Relaxed structures from a DFT study of MeOH adsorbed on GaN(0001), with three F for every four top Ga atoms

They can include metastable forms and reference structures, such as a clean host or a free molecule. Learned potentials proposed many of the starting structures, and made any amorphous part.

A slab (CF9Ga48H13N48O), relaxed in r2SCAN+rVV10 with the first 57 atoms held:
120
Lattice="11.0056 0 0 -5.5028 9.5311 0 0 0 28" pbc="T T F"
H 1.827 0.012 5
H -0.903 1.589 5
H 1.827 3.165 5
H 7.33 3.189 5
H 4.599 4.766 5
H 7.33 6.342 5
H 1.827 6.366 5
H -0.903 7.943 5
H 1.827 9.519 5
N 7.339 0.003 6.02
N 4.586 1.589 5.953
N 10.085 1.589 6.02
N 1.836 3.18 6.02
N 7.339 3.174 6.02
N -0.917 4.766 5.953
N 4.582 4.766 6.02
N -3.667 6.357 6.02
N 1.836 6.351 6.02
N -0.921 7.943 6.02
N 4.586 7.943 5.953
N -3.667 9.528 6.02
Ga 3.708 0.068 6.603
Ga 0.917 1.589 6.64
Ga 6.341 1.589 6.603
Ga 3.708 3.109 6.603
Ga -1.795 3.245 6.603
Ga 0.839 4.766 6.603
Ga 6.42 4.766 6.64
Ga -1.795 6.286 6.603
Ga 3.708 6.422 6.603
Ga 0.917 7.943 6.64
Ga 6.341 7.943 6.603
Ga 3.708 9.463 6.603
N 3.668 0 8.559
N 9.171 0 8.559
N 0.917 1.589 8.559
N 6.42 1.589 8.559
N -1.834 3.177 8.559
N 3.668 3.177 8.559
N 0.917 4.766 8.559
N 6.42 4.766 8.559
N -1.834 6.354 8.559
N 3.668 6.354 8.559
N -4.586 7.943 8.559
N 0.917 7.943 8.559
Ga 1.834 0 9.197
Ga 7.337 0 9.197
Ga -0.917 1.589 9.197
Ga 4.586 1.589 9.197
Ga 1.834 3.177 9.197
Ga 7.337 3.177 9.197
Ga -0.917 4.766 9.197
Ga 4.586 4.766 9.197
Ga -3.668 6.354 9.197
Ga 1.834 6.354 9.197
Ga -0.917 7.943 9.197
Ga 4.586 7.943 9.197
N -0.902 4.76 11.12
N 4.562 4.767 11.131
N 7.316 6.348 11.103
N 1.818 6.363 11.142
N -0.903 7.947 11.117
N 4.575 7.95 11.139
N 7.327 0.006 11.167
N -0.9 1.582 11.161
N 4.608 1.599 11.15
N 1.823 3.156 11.155
N 7.352 3.186 11.151
N -3.658 9.525 11.15
Ga 6.396 4.773 11.749
Ga -1.844 6.353 11.69
Ga 3.698 0 11.769
Ga 9.165 0.003 11.819
Ga 0.928 1.564 11.844
Ga 6.437 1.609 11.834
Ga -1.804 3.185 11.788
Ga 3.659 3.17 11.797
Ga 0.923 4.764 11.799
Ga 3.649 6.366 11.786
Ga 0.908 7.944 11.83
Ga 6.41 7.927 11.764
N -1.881 6.344 13.568
N -1.76 3.211 13.746
N 3.654 3.167 13.737
N 0.919 4.752 13.742
N 6.356 4.797 13.679
N 3.621 6.372 13.717
N 6.406 7.885 13.703
N -1.755 9.523 13.703
N 9.161 0.004 13.764
N 0.963 1.497 13.845
N 6.475 1.677 13.832
N 0.878 7.949 13.794
Ga 7.418 3.328 14.292
Ga 4.54 4.777 14.3
Ga -0.92 4.876 14.338
Ga -3.623 6.319 14.335
Ga -3.569 9.383 14.289
Ga 7.332 0.016 14.429
Ga -0.906 1.572 14.425
Ga 4.604 1.604 14.39
Ga 1.835 3.156 14.416
Ga 1.789 6.355 14.409
Ga -0.991 7.841 14.377
Ga 4.573 7.934 14.368
F 8.03 4.823 15.61
F -2.722 7.979 15.592
F -0.422 6.262 15.66
F 4.366 1.447 16.126
F 4.522 4.922 16.093
F 4.895 7.935 16.104
F 9.867 1.796 16.152
F 1.708 3.397 16.157
O 2.382 6.353 16.235
F 1.669 9.392 16.176
H 3.217 5.825 16.356
H 1.052 7.38 17.424
C 1.7 6.516 17.514
H 1.146 5.609 17.74
H 2.474 6.71 18.252
